First-principles data

When recoil-free γ-ray resonance absorption by antimony-121 in Y8GeSb5 in I-4 is calculated with r2SCAN+rVV10, the ⟨δ⟩ relative to InSb is 1.66 mm/s.
When recoil-free γ-ray resonance absorption by antimony-121 in GaCa3Sb3 in Cmce is calculated with r2SCAN+rVV10, the ⟨δ⟩ relative to InSb is 1.03 mm/s.
When recoil-free γ-ray resonance absorption by antimony-121 in Pt3FeSb8 in P2/m is calculated with r2SCAN, the ⟨δ⟩ relative to InSb is -0.28 mm/s.
We ran r2SCAN on recoil-free γ-ray resonance absorption by antimony-121 in Rh3V2MgSb3 in Cc and found that its ⟨δ⟩ relative to InSb is 2.44 mm/s.
When the 121Sb Mössbauer spectrum of Sr2Au3ZnSb4 in P-4m2 is calculated with r2SCAN+rVV10, the ⟨δ⟩ relative to InSb is -0.54 mm/s.
When recoil-free γ-ray resonance absorption by antimony-121 in Zr5Sc5Sb6 in Amm2 is calculated with r2SCAN, the ⟨δ⟩ relative to InSb is 1.95 mm/s.
We ran r2SCAN on recoil-free γ-ray resonance absorption by antimony-121 in antimony oxychloride (SbOCl) in P21/c and found that its ⟨δ⟩ relative to InSb is -5.08 mm/s.
When recoil-free γ-ray resonance absorption by antimony-121 in Pt2Ca3Sb3 in Cmcm is calculated with r2SCAN, the ⟨δ⟩ relative to InSb is 1.03 mm/s.
We ran r2SCAN+rVV10 on recoil-free γ-ray resonance absorption by antimony-121 in GaSr3Sb3 in P21/c and found that its ⟨δ⟩ relative to InSb is 0.95 mm/s.
When recoil-free γ-ray resonance absorption by antimony-121 in SnCu4Ba2Sb3 in P-4m2 is calculated with r2SCAN, the ⟨δ⟩ relative to InSb is 0.83 mm/s.
When recoil-free γ-ray resonance absorption by antimony-121 in AuCu2Y4Sb8 in I-42m is calculated with r2SCAN, the ⟨δ⟩ relative to InSb is -0.22 mm/s.
We ran r2SCAN+rVV10 on recoil-free γ-ray resonance absorption by antimony-121 in AgPtBaSb2 in P4/nmm and found that its ⟨δ⟩ relative to InSb is 0.26 mm/s.